Q: What does r2SCAN meta-GGA give for MnCo4Al2In (Pmmm) (remark: doubtful; without LO-TO splitting)?
A: The highest-frequency Γ mode without LO–TO splitting is 341 cm^-1.